Calculated properties

compound, symmetry, method, phonon-limited resistivity at 300 K [μΩ cm], phonon-limited mean free path of electrons at 300 K [nm]
FeNiBe2, P4/mmm, "phonons alone in PBEsol, with the spins held in order, at 300 K", 9.78, 18.8